Calculated properties

According to BEEF-vdW on rev-vdW-DF2 geometries, an ordered monolayer of the thiol C11H24S (R-SH → RS* + H*, R = undecyl, H* on a surface anion) on bare monoclinic HfO2(001) (3.79 molecules per nm², 1 per cell) (remark: this kind of calculation missed its lab check; such changes were mostly too negative) has a work function change upon coating (vacuum level shift, no band bending) of -1.20 eV.